DFT results

1. OH-terminated monoclinic HfO2(-111) (2.3 terminal and 2.3 bridging OH nm⁻²), reaction OH* + BuSH → SBu* + H2O (BuSH = butanethiol), slab cell with a surface area of 1.31 nm²: HSE06-D3(BJ)//r2SCAN+rVV10 (remark: not checked against measurements) energy change of reaction from isolated reactants to adsorbed products -1.30 eV, overall reaction energy, separated reactants to separated products -0.33 eV, byproduct desorption energy, E_des 0.97 eV
2. OH-terminated α-cristobalite SiO2(101) (single silanols, 4.9 OH/nm²), reaction O-H* + HfCp(NMe2)3 → O-Hf(NMe2)3* + CpH (with further changes of bonds; HfCp(NMe2)3 = (cyclopentadienyl)tris(dimethylamido)hafnium), slab cell with a surface area of 1.63 nm²: ωB97M-V//r2SCAN+rVV10 (remark: not checked against measurements; other bonds change too) overall reaction energy, separated reactants to separated products -2.13 eV
3. bare Cu(111), reaction [C5H7O2]* + Ru(PhEt)(Et-chd) → [C5H7O2]Ru(PhEt)* + Et-chd (Ru(PhEt)(Et-chd) = (1-ethyl-1,4-cyclohexadiene)(ethylbenzene)ruthenium) at a full inhibitor layer of acetylacetone (enol) (bound by Hacac → C5H7O2* + ½ H2; 2.7 per nm²), 1.48 nm² cell: optB88-vdW//r2SCAN+rVV10 (remark: not checked against measurements) overall reaction energy, separated reactants to separated products -0.31 eV
4. clean Ru(0001) surface, reaction RuO4 → RuO3* + O* at a full inhibitor layer of 1-octanethiol (bound by OctSH → C8H17S* + ½ H2; 5.7 per nm²), less one molecule per cell,, slab cell with a surface area of 1.57 nm²: rev-vdW-DF2//r2SCAN+rVV10 (remark: not checked against measurements; the reference layer relaxed to a lower form) energy change of reaction from isolated reactants to adsorbed products -3.93 eV
5. hydroxylated monoclinic ZrO2(-111), with 4.5 bridging OH per nm², reaction O-H* + Ru(acac)3 → O-Ru(acac)2* + Hacac (Ru(acac)3 = tris(acetylacetonato)ruthenium), 1.33 nm² cell: rev-vdW-DF2//r2SCAN+rVV10 (remark: not checked against measurements) energy change of reaction from isolated reactants to adsorbed products -1.08 eV, overall reaction energy, separated reactants to separated products 0.52 eV, ΔE_rxn (separated reactants → separated products, surface annealed) -0.73 eV, byproduct desorption energy, E_des 1.60 eV
6. clean W(110) surface, reaction Hf(NMe2)4 → C8H23HfN4* + H* (by C-H scission; Hf(NMe2)4 = tetrakis(dimethylamido)hafnium) at a full inhibitor layer of acetone (bound by acetone → C3H5O* + ½ H2; 4.7 per nm²), slab cell with a surface area of 1.48 nm²: r2SCAN+rVV10 (remark: not checked against measurements; a product has no bond to the surface, and might desorb) energy change of reaction from isolated reactants to adsorbed products 0.17 eV
7. Si0.5Ge0.5(100)-(2×1), with one H on each dimer atom, reaction Ge-H* + Si3H8 → Ge-SiH(SiH3)2* + H2, 1.22 nm² cell: HSE06-D3(BJ)//r2SCAN+rVV10 (remark: not checked against measurements; one random arrangement of the alloy) energy change of reaction from isolated reactants to adsorbed products -0.92 eV, overall reaction energy, separated reactants to separated products -0.83 eV, byproduct desorption energy, E_des 0.09 eV
8. pristine TiN(100), reaction [C6H5N]H* + MoO2(acac)2 → [C6H5N]MoO2(acac)* + Hacac (MoO2(acac)2 = bis(acetylacetonato)dioxomolybdenum) at a full inhibitor layer of aniline (bound by aniline → C6H6N* + ½ H2; 4.5 per nm²), less one molecule per cell,, slab cell with a surface area of 1.78 nm²: r2SCAN+rVV10 (remark: not checked against measurements) energy change of reaction from isolated reactants to adsorbed products -0.95 eV, overall reaction energy, separated reactants to separated products -0.95 eV
9. Mo native oxide, modeled as a-MoO3 with 4.1 OH/nm², reaction O-[C4H12NSi]* + Ru(EtCp)2 → O-Ru(EtCp)* + [C4H12NSi]EtCp (Ru(EtCp)2 = bis(ethylcyclopentadienyl)ruthenium) at a full inhibitor layer of bis(dimethylamino)dimethylsilane (bound by SiMe2(NMe2)2 + H* → SiC4H12N* + C2H7N; 2.0 per nm²), slab cell with a surface area of 1.46 nm²: HSE06-D3(BJ)//r2SCAN+rVV10 (remark: not checked against measurements; one patch of a glass that a learned potential made) overall reaction energy, separated reactants to separated products 3.18 eV